Calculated properties

Q: What does hybrid DFT (HSE06) give for interstitial Pt in 4H-SiC [P63mc] (4H polytype, charge +1, spin 1/2, about C1 symmetry, nucleus: Pt with 3 C at 1.93 to 2.18 Å and 4 Si at 2.14 to 2.53 Å, part of the defect, 1.93 Å from the atom with the most spin) (remark: transition-metal guests' couplings missed their lab check; much of the isotropic part may be the PAW potential's error; the orbital term is left out, and may be large)?
A: The isotropic hyperfine interaction a_iso with platinum-195 is -413 MHz.